* β-Si3N4(0001) with 6.0 NH2/nm² and 6.0 NH/nm², band of the C-C stretch of CH3 bonded to C (mixed with the rock of CH3 bonded to C; the 2nd highest in wavenumber of 3 such; 2 modes per cell) at the reacting site after the step N-H* + Mo(NtBu)2(NMe2)2 → N-Mo(NtBu)2(NMe2)* + HNMe2, 1.5 nm² surface cell: DFT (PBEsol) (remark: not checked against measurements; the product may have lower forms; rough, from few k-points) integrated IR absorption intensity per cell, summed over both in-plane polarisations 9.6 km/mol
* α-cristobalite SiO2(101) with 4.9 single silanols per nm², band of the Si-O stretch of OH bonded to Si (the higher in wavenumber of 2 such; one mode per cell) at the reacting site after the step O-Hf(C5H5)2Cl* + H2O → O-Hf(C5H5)2(OH)* + HCl (earlier: HfCp2Cl2 binds at O-H and loses Cl as HCl), 1.6 nm² cell: DFT (PBEsol) (remark: not checked against measurements; another conformer than in r2SCAN+rVV10; the product may have lower forms; rough, from few k-points) integrated IR absorption intensity per cell, summed over both in-plane polarisations 210 km/mol
* pristine Mo(110), band of the antisymmetric deformation of CH3 bonded to three Mo (mixed with the umbrella of CH3 bonded to three Mo; the lower in wavenumber of 2 such; one mode per cell) at the reacting site after the step InMe3 → InMe2* + Me*, 1.1 nm² surface cell: r²SCAN+rVV10 (remark: not checked against measurements; the product may have lower forms) IIR per cell (E ⊥ surface) 2.0 km/mol
* La2O3(0001) (hexagonal, hydroxylated, 10.0 OH/nm²), band of the O-H stretch of weakly hydrogen-bonded OH bonded to two La (one mode per cell) at the reacting site before the step O-H* + MoO2Cl2 → O-MoO2Cl* + HCl, 1.2 nm² surface cell: DFT (PBEsol) (remark: not checked against measurements; one of several forms of this termination; rough, from few k-points) integrated IR absorption intensity per cell, summed over both in-plane polarisations 8.3 km/mol
* pristine Cu(111), band of the symmetric Mo-O stretch of O bonded to Cu and Mo (one mode per cell) at the reacting site after the step MoO2Cl2 → MoO2Cl* + Cl*, 0.9 nm² surface cell: DFT (PBEsol) (remark: not checked against measurements; the product may have lower forms) IIR per cell (E ⊥ surface) 3.0 km/mol
* clean Si(001)-(2×1) surface, band of the Ge-H stretch of GeH bonded to three Si (one mode per cell) at the reacting site after the step SiH2Cl2(g) → SiHCl2* + H* (at neighbouring atoms of two dimers in one row (bare Ge and bare Ge)), 2.4 nm² surface cell: r²SCAN+rVV10 (remark: not checked against measurements; the product may have lower forms) IIR per cell (E ⊥ surface) 15 km/mol
* a-InGaZnO4 surface at a coverage of 6.9 OH/nm², band of the bend of OH bonded to Ga (the higher in wavenumber of 2 such; one mode per cell) at the reacting site before the step O-H* + O-AlCl2* → (O)2AlCl* + HCl (earlier: AlCl3 monomer binds at O-H and loses Cl as HCl), 1.2 nm² surface cell: DFT (PBEsol) (remark: not checked against measurements; one small patch, and a learned potential made the glass; other bonds also changed, which the equation doesn't show) IIR per cell (E ⊥ surface) 14 km/mol
* bare Ru(0001), band of the C-C stretch of CH bonded to two C and Ru (mixed with the bend of CH bonded to two C and Ru; the highest in wavenumber of 4 such; 2 modes per cell) at the reacting site after the step aniline → NHPh* + H* (aniline dissociates at a bond to H), 1.0 nm² cell: rev-vdW-DF2 (remark: not checked against measurements; the product may have lower forms) IIR per cell (E ⊥ surface) 1.2 km/mol